Computed values

With BEEF-vdW, we obtain for LaBiFe2O6 (space group R32) (remark: doubtful: the cell and its end members may not have kept one structure) a ΔE_mix vs. R-3c LaFeO3 and R-3c BiFeO3 of -1.906 meV/atom.